Calculated properties

formula & symmetry & case & functional & result \\
\hline
YZrAl$_{4}$ & No. 216 & - & PBEsol & DOS within ~0.2 eV of E$_{F}$ 0.371 states/eV per atom; Voigt–Reuss–Hill shear modulus 82.40 GPa; Hill-averaged Young's modulus 194.4 GPa; stiffness matrix element C11 221.5 GPa; stiffness matrix element C12 40.85 GPa; stiffness matrix element C44 77.49 GPa \\
BaPt$_{4}$In & No. 216 & - & LDA & DOS within ~0.2 eV of E$_{F}$ 0.305 states/eV per atom \\
Rh$_{2}$CuSi$_{2}$ & No. 127 & - & r2SCAN & DOS within ~0.2 eV of E$_{F}$ 0.203 states/eV per atom \\
LaAl & No. 194 & at the lattice parameters of SrAl & BEEF-vdW & DOS within ~0.2 eV of E$_{F}$ 1.655 states/eV per atom \\